DFT results

hexagonal EuHg2 in P6/mmm
functional: r2SCAN+U
mean spins with what they induce (Eu): 7.31 μB

C10H18I2O4Sn in C2/c
functional: r2SCAN+rVV10
volume: 12 Å³ per atom

tetragonal Mg2PtZn in I-4m2
functional: r2SCAN
mean Bader charge (Mg): 1.56 e
mean Bader charge (Pt): -2.56 e
mean Bader charge (Zn): -0.56 e

tetragonal IrPt4Zn5 in P4/mmm
functional: r2SCAN
unscreened plasma energy of free electrons: 6.65 eV
least unscreened plasma energy over polarisations: 6.59 eV
lowest plasmon: 16.88 eV
plasmonic quality −ε1/ε2 at 633 nm: 0.53
sunlight absorbed by an opaque piece: 33 %
daylight through a 10 nm film: 32 %

cubic ErMnNi4 in F-43m
functional: r2SCAN
site moments without 4f moments (Er): -0.07 μB
site moments without 4f moments (Mn): 4.11 μB
site moments without 4f moments (Ni): 0.45 μB

triclinic Rb2Zn(H2P2O7)2·2H2O in P-1
functional: r2SCAN
elastic constant (C24): 3.3 GPa
elastic constant (C25): 3.4 GPa
elastic constant (C26): -3.8 GPa
elastic constant (C34): 5.4 GPa
elastic constant (C35): 5.1 GPa
elastic constant (C36): 1.7 GPa

hexagonal Nb4GeB2P in P-6m2
functional: r2SCAN
bulk modulus: 198 GPa

orthorhombic Ca2ZnWN4 in Pmn21
functional: r2SCAN
r2SCAN gap without the coupling: 2.65 eV

triclinic C18H36N8O8S2 in P-1
functional: r2SCAN+rVV10 shifted to the HSE06 gap
onset of direct absorption at 1 per μm: 4.41 eV
calculated onset above band gap: 0.02 eV
onset of direct absorption at 10 per μm: 4.41 eV
direct absorption at 589 nm: 0.00 per μm
efficiency of an ideal solar cell 0.5 μm thick by direct absorption: 0.0 %

PrFe2Si2 in I4/mmm
functional: r2SCAN
mean interband ε2 from 800 to 2500 nm: 26

trigonal CaYCu2Ge2 in P-3m1
functional: r2SCAN
nearest neighbours (Cu–Ge): 2.39 Å
nearest neighbours (Y–Ge): 3.07 Å
nearest neighbours (Ca–Cu): 3.18 Å

K3LiZn2F8 in P-3m1
functional: r2SCAN+SOC
valence spin splitting: 0.00 meV
valence spin splitting coefficient α: 0.00 eV Å
conduction spin splitting: 0.00 meV
conduction spin splitting coefficient α: 0.00 eV Å

monoclinic La8CoNi2 in C2/m
functional: r2SCAN
formation energy: -0.1 eV per atom

orthorhombic Fe2Co in Cmmm
functional: r2SCAN
resistivity times mean free path along worst axis: 10.6 ×10⁻¹⁶ Ω m²
spin polarisation of current: 66 %

tetragonal Cs2YF5 in P4/mmm
functional: r2SCAN
mean Bader basin volume (Cs): 37.1 Å³
mean Bader basin volume (Y): 11.9 Å³
mean Bader basin volume (F): 18.2 Å³

NaLi3MnH6 in R-3m
functional: r2SCAN
distance to the next valence band of its spin: 0.00 eV

Sc3Ir4Ga in R-3m
functional: r2SCAN
plasmonic quality −ε1/ε2 at 633 nm: 0.15
sunlight absorbed by an opaque piece: 41 %
daylight through a 10 nm film: 30 %
width of hyperbolic range: 0.00 eV
mean interband ε2 from 800 to 2500 nm: 66

monoclinic Dy2CoSi2 in C2/m
functional: r2SCAN
remark: metallic, and in good metals electrons carry most of the heat
bulk over shear modulus: 1.44
longitudinal sound speed: 5.01 km/s
transverse sound speed: 3.01 km/s
mean sound speed: 3.33 km/s
Debye temperature: 373 K
minimum lattice thermal conductivity: 0.87 W/(m K)

SrAu2F8 in I-4
functional: r2SCAN
electron density of states mass: 13 m_e
effective density of conduction states at 300 K: 1.1e+21 per cm³
distance to the next conduction band: 0.01 eV
hole mass: 29 m_e
hole density of states mass: 21 m_e
effective density of valence states at 300 K: 2.3e+21 per cm³

tetragonal NiZnSn in P4/nmm
functional: r2SCAN
wavelength (dip in reflectance): 500 nm
reflectance (dip in reflectance): 42 %

Ba2Pt6SiP in R-3m
functional: r2SCAN
colour CIELAB (L*): 75
colour CIELAB (a*): 0.00
colour CIELAB (b*): 1
colour CIELAB (C*): 1

orthorhombic Sr2RhIrSn4 in Amm2
functional: r2SCAN
mean interband ε2 from 800 to 2500 nm: 23

tetragonal BaMg2P2 in I4/mmm
functional: HSE06
calculated least direct gap: 1.94 eV
calculated band gap with spin-orbit coupling: 1.31 eV

orthorhombic TaNbB in Cmcm
functional: r2SCAN
interband ε2 (0.5 eV): 29
interband ε2 (0.75 eV): 18
interband ε2 (1 eV): 18
interband ε2 (1.25 eV): 20
interband ε2 (1.5 eV): 22
interband ε2 (2 eV): 19

monoclinic Pd3Sn2Ge in P21/m
functional: HSE06
calculated band gap: 0.0 eV

orthorhombic Ca6Pd2Ga in Immm
functional: r2SCAN
magnetic moment: 0.1 μB per atom

monoclinic KBaAsS3 in P21/c
functional: r2SCAN+rVV10 shifted to the HSE06 gap
refractive index at long wavelengths: 2.19
electronic permittivity: 4.78
refractive index at 589 nm: 2.30
birefringence at long wavelengths: 0.080
birefringence at 589 nm: 0.094
Abbe number: 13

orthorhombic Ru5Rh3 in Pmm2
functional: r2SCAN
interband ε2 (3 eV): 31
interband ε2 (5 eV): 7.2

orthorhombic HfIr6Al5 in Immm
functional: r2SCAN
volume: 14 Å³ per atom

orthorhombic K6ZnP5 in Pmmn
functional: r2SCAN+rVV10
field gradient Vzz (Zn): 11.9 ×10²¹ V/m²
field gradient's asymmetry (Zn): 0.89
quadrupole coupling size (Zn): 35.2 MHz
highest NQR line (Zn): 9.46 MHz

orthorhombic ordered In0.5Al0.5N in Pmc21
functional: r2SCAN
shear modulus: 85.4 GPa
Young's modulus: 220 GPa
Poisson ratio: 0.29
density: 5.52 g/cm³
hydrostatic bulk modulus: 172 GPa
universal anisotropy index: 0.11

RbCeTeS in R3m
functional: r2SCAN+rVV10
largest spin moment within a sphere: 1.01 μB